With RPBE//rev-vdW-DF2, we obtain for dissociation of adsorbed Al(C2H5)Br into Al(C2H5)* and Br* on Al-terminated Al3Ta(110) (remark: the saddle has no imaginary mode on a rigid slab; the top lies below the separated reactants or products) a forward barrier E_a,fwd, referenced to the adsorbed reactant of 0.29 eV.
With PBEsol, we obtain for wurtzite AlN with Hf on 6.25% of the cation sites and compensating vacancies on 2.08% of the cation sites ((0001) film at 0% biaxial strain, one quasi-random Al44Hf3N48 cell, single domain) (remark: not checked against measurements) a piezoelectric coefficient e33 of 1.80 C/m², a piezoelectric coefficient e31 of -0.60 C/m², a piezoelectric coefficient e15 of -0.35 C/m² and a clamped-film piezoelectric coefficient e31,f of -1.26 C/m².
Calculations on the S_Rh defect 0.2 Å beneath the Al/Rh-terminated (110) surface of RhAl (S moves off-site on relaxation) with RPBE on rescaled rev-vdW-DF2 geometries (remark: the same calculation in rev-vdW-DF2 missed its lab check on pure metals; metastable, as the impurity lies lower away from the site) yield an E_sub (S from H2S(g) − H2(g), Rh to Rh(s)) of 0.75 eV and a segregation energy relative to the equivalent site 4.3 Å below the surface (negative if this site is favored) of -3.37 eV.
With PBEsol on HSE06 geometries, we obtain for interstitial Ti in wurtzite GaN (P63mc) (charge +3, spin 1/2, about Cs symmetry, nucleus: Ga with 4 N at 1.94 to 2.00 Å, 3.64 Å from the atom with the most spin, mean of 2 alike) (remark: the isotropic part lacks core polarization) a ⁶⁹Ga isotropic hyperfine coupling of 21.3 MHz and a ⁶⁹Ga anisotropic hyperfine parameter b (A∥ = a + 2b) of 1.06 MHz.
Calculations on H interstitial at the (111) intrinsic stacking fault in GaP (F-43m) (defect charge of +1) with r²SCAN (VASP) yield a QTAIM charge of H at the energetically most favorable site in the fault of -0.5 e, a distance from H to its nearest P neighbour at the most energetically favourable site in the fault of 1.419 angstrom, a Q_Bader(H), far from the fault of -0.5 e and a d_min(H–P) far from the fault of 1.419 angstrom.
With HSE06, we obtain for a regular Si-Si bond near the interface of SiO2 on relaxed Si0.25Ge0.75(001) (0.7 Å into the Si0.25Ge0.75 from interface 2, total charge 0, reaction: Si-Si + H2 → Si-H + H-Si) (remark: one path at one site in one model; not checked against measurements) an energy of the reaction-path starting point relative to the neutral site and H2 at infinite separation of 1.41 eV and a final-state energy relative to the isolated neutral site and gas-phase H2 of 1.07 eV.
With HSE06 on r²SCAN geometries, we obtain for an O atom (bonded to 1 In, 1 Ga and 1 Zn; 2.62 Å from the defect) at an O vacancy (charge +2; the missing O was bonded to 3 In; nearest metals In at 2.3 Å, In at 2.4 Å, In at 2.7 Å, Ga at 3.0 Å and Zn at 3.1 Å) in amorphous In-Ga-Zn oxide (In:Ga:Zn = 4:2:3) (remark: such values missed their lab check; a learned potential made the glass; includes a lasting rearrangement of the glass) an oxygen-17 quadrupolar coupling C_Q of 5.95 MHz.
Calculations on the reaction N-H* + Ru(dmpd)2 → N-Ru(dmpd)* + Hdmpd (Ru(dmpd)2 = bis(2,4-dimethylpentadienyl)ruthenium) on amorphous Si3N4 surface with 4.3 NH2 nm⁻² and 4.3 NH nm⁻² (in-plane cell area 1.16 nm², pressure of the gas 10 Pa) with transition-state theory on ωB97M-V//r²SCAN+rVV10 (remark: r2SCAN+rVV10 missed its lab check on sticking probabilities; its edge-sharing tetrahedra may be unusually reactive; one patch of a glass that a learned potential made; the slab has a lower form) yield an activation energy for reaction out of the adsorbed state from the Arrhenius equation at 250 °C of 1.49 eV, a log10 k_fwd (k_fwd in s⁻¹, adsorbed reactant) at 250 °C of -2.7, a base-10 logarithm of the reverse rate coefficient in s⁻¹ at 250 °C of 7.6 and a log10 of the fraction of impinging molecules that react at 250 °C of -11.7.
Calculations on In3 cluster on Mo(110) (putative global minimum, unreacted with the surface) with RPBE (remark: the same calculation in r2SCAN+rVV10 missed its lab check) yield an energy gain per atom on clustering of isolated adatoms (positive if clustering is favourable) of 0.10 eV, an energy required to detach a single atom from the cluster onto the bare surface as an isolated adatom of 0.14 eV and a binding energy per atom relative to free atoms (positive = bound) of 2.67 eV.
With LAK on r²SCAN geometries, we obtain for SnO2 (P42/mnm) doped on the O site at an atomic ratio S/(S+O) of 3.12% (1.7×10²¹ cm⁻³) (periodic array of neutral dopants, at the undoped r2SCAN lattice, site symmetry m, no spin-orbit coupling) (remark: not checked against measurements; another form is close in energy, and other methods may prefer it) a number of itinerant carriers in the host bands per dopant of 0.00.
With rev-vdW-DF2, we obtain for adsorbed cyclo[CH(SiI2)CHCHCHCH] on the Si-terminated NiSi2(111) surface (remark: this method missed its lab check) a ΔE_f [HI(g)/SiH4(g)/CH4(g)/H2(g) reference] of 2.52 eV.
Calculations on the etch step (*O)3SiF + CF3(g) → (*O)2SiF• + *OCF3 (CF3• breaking the Si-O back bond, from the O side) on SiO2(101) (α-cristobalite) with 4.9 F nm⁻² (1.63 nm^2 surface supercell) with r²SCAN+rVV10 (remark: other bonds change too) yield a ZPVE correction to ΔE_rxn (product relative to separated reactants) of 0.04 eV.
Calculations on the isolated neutral Be–Sb diatomic system (lowest-energy state found, with respect to the isolated atoms) with scalar-relativistic LDA (remark: not checked against measurements) yield an interatomic potential at 0.4 Å of 828.4 eV, an interatomic potential at 0.45 Å of 615.1 eV, an interatomic potential at 0.5 Å of 467.9 eV, an interatomic potential at 0.6 Å of 276.7 eV, an interatomic potential at 0.7 Å of 165.7 eV and an interatomic potential at 0.8 Å of 101.8 eV.
Calculations on an O atom (bonded to 2 In and 2 Zn; 2.64 Å from the defect) at interstitial H (charge +1; as a hydroxyl; nearest metals Ga at 2.4 Å, Zn at 2.5 Å, Zn at 2.6 Å, In at 2.9 Å and Zn at 2.9 Å) in a-InGaZnO4 cooled at a rate of 270 × 10¹² K/s with LAK on r²SCAN geometries (remark: such values missed their lab check; a learned potential made the glass; includes a lasting rearrangement of the glass) yield an oxygen-17 quadrupolar coupling C_Q of 1.95 MHz.
With RPBE on rescaled PBEsol geometries, we obtain for a suspended 0.55 nm diameter [100]-oriented nanowire of AlCo (Pm-3m) (Al3Co3 per period, 6 atoms in total) (remark: not checked against measurements) an excess energy with respect to bulk at 0 K of 1.267 eV per atom and a (E − E_bulk)/A at 0 K (A the nominal surface area) of 2.41 J/m².
Calculations on one Cl atom on suspended graphene with a hexagonal hexavacancy whose 6 edge carbons are substituted with N with transition-state theory on rev-vdW-DF2 on r²SCAN+rVV10 geometries (remark: not checked against measurements; rough, by a factor of ten or more; no tunnelling) yield a log₁₀(k/s⁻¹) for through-sheet barrier crossing from the landing site at 25 °C of 1.9 and a log₁₀(k/s⁻¹) for through-sheet barrier crossing from the landing site at 400 °C of 7.5.